* otherwise H-terminated Si(001)-2×1, cell's unreacted Si-H bonds (14, held in place) around the step Cl* + H* → HCl(g) (with both atoms from the first of two neighbouring top atoms that aren't dimerised (SiH-Cl and SiH-H); each site atom also has an outer H), 2.4 nm² cell: PBEsol Born charges (remark: not checked against measurements; the product may have lower forms; rough, from few k-points) summed infrared intensity of their stretches (after the step, field normal to the surface) 180 km/mol